First-principles data

r2SCAN+U predicts that Ni$_{2}$Ga$_{2}$Ge$_{2}$O$_{9}$ (P-3c1) has an atomic volume of 10 A^3/atom.
r2SCAN gives niobium monosulfide (P-6m2) a formation energy per atom of -1.1 eV per atom.